r2SCAN gives Hf3TaMn3Fe5 (space group P3m1) a shear modulus of 88 GPa and a Young's modulus E of 218 GPa.
r2SCAN predicts that MgK2SiTe4 (space group I-42m) has a shear modulus of 12 GPa and a Young's modulus E of 29 GPa.
r2SCAN gives Mo3ZrO8 (space group P-3m1) a shear modulus of 109 GPa and a Young's modulus E of 279 GPa.
r²SCAN+rVV10 gives TaIn4Ni8Te8 (space group P63/mmc) a shear modulus of 41 GPa and a Young's modulus E of 105 GPa.
r2SCAN predicts that SrLi4K2Ge24P24 (space group P4/m) has a shear modulus of 20 GPa and a Young's modulus E of 48 GPa.
r2SCAN gives TaPd24Cu2Zn10Al11 (space group P-3m1) a shear modulus of 40 GPa and a Young's modulus E of 111 GPa.
r2SCAN gives GaRu3Ge2 (space group P212121) a shear modulus of 94 GPa and a Young's modulus E of 243 GPa.
r2SCAN gives Na3AgAl4O8 (space group P-4) a shear modulus of 42 GPa and a Young's modulus E of 110 GPa.
r2SCAN gives Re5B6 (space group P63/mmc) a shear modulus of 262 GPa and a Young's modulus E of 634 GPa.
r2SCAN gives PaYO4 (space group I41/amd) a shear modulus of 88 GPa and a Young's modulus E of 232 GPa.
r²SCAN+rVV10 gives AlHg2CuSe4 (space group I-4) a shear modulus of 20 GPa and a Young's modulus E of 54 GPa.
r2SCAN predicts that orthorhombic bismuth metasilicate (space group Cmc21) has a shear modulus of 51 GPa and a Young's modulus E of 125 GPa.
r2SCAN gives Ir7Rh3Ni2W4 (space group Pm) a shear modulus of 160 GPa and a Young's modulus E of 414 GPa.
r2SCAN gives TaZr2C3 (space group Immm) a shear modulus of 201 GPa and a Young's modulus E of 482 GPa.
r²SCAN+U predicts that SnPbBaF6 (space group P4/nmm) has a shear modulus of 20 GPa and a Young's modulus E of 50 GPa.
r²SCAN+rVV10 gives AlCuK2As2 (space group Ibam) a shear modulus of 20 GPa and a Young's modulus E of 51 GPa.